Simulation summary

| formula | space group | system | functional | ¹³C hyperfine A-tensor eigenvalue closest to zero [MHz] | principal ¹³C hyperfine coupling constant of intermediate magnitude [MHz] | A(¹³C) principal value (largest in magnitude) [MHz] | core spin-polarisation contribution to the ¹³C Fermi contact term [MHz] |
|---|---|---|---|---|---|---|---|
| 4H-SiC | #186 | Ag_Si, 4H polytype, charge 0, spin 3/2, on the hexagonal site of Si, about C3v symmetry, nucleus: C with 4 Si at 1.88 Å, 4.77 Å from the atom with the most spin, mean of 6 alike | HSE06 | 3.08 | 3.15 | 6.72 | -1.15 |
| C | Fd-3m | S on C's site next to a vacancy of C, charge -1, spin 1/2, about D3d symmetry, nucleus: C with 4 C at 1.52 to 1.55 Å, 2.67 Å from the atom with the most spin, mean of 12 alike | HSE06 | -3.51 | -4.26 | -4.83 | 0.32 |